Formula; Symmetry; Theory; Remark; Energy relative to the composition-weighted average of Nb3Pb and Nb3In in their Pm-3n forms [meV per atom]
Nb6InPb; Pm-3; WC; doubtful: it includes the strain energy of another functional's geometry; 2.330